Calculated properties

r²SCAN predicts that ZrB2 [No. 191] (AlB2-type structure, in shear on (11-22) along [11-2-3], other stresses relaxed) has a distance between the B-B neighbours that the load stretches most (at 0% shear strain) of 1.829 Å, a distance between the B-B neighbours that the load stretches most (at 1.4% shear strain) of 1.838 Å, a distance between the B-B neighbours that the load stretches most (at 3.5% shear strain) of 1.853 Å, a distance between the B-B neighbours that the load stretches most (at 7% shear strain) of 1.880 Å, a distance between the B-B neighbours that the load stretches most (at 10.5% shear strain) of 1.911 Å and a distance between the B-B neighbours that the load stretches most (at 14% shear strain) of 1.943 Å.